At the r2SCAN level, one additional O atom incorporated in an amorphous Ru$_{50}$Zr$_{50}$ matrix (mean over cells) (remark: not checked against measurements; a learned potential made the glass) shows a zero-point correction to the activation energy of permeation (from triplet O2 gas) of 0.01 eV.

At the r2SCAN level, one additional He atom incorporated in an amorphous Ti$_{35}$Si$_{22}$N$_{43}$ matrix (mean over cells) (remark: not checked against measurements; a learned potential made the glass) shows a zero-point correction to the activation energy of permeation (from He gas) of 0.08 eV.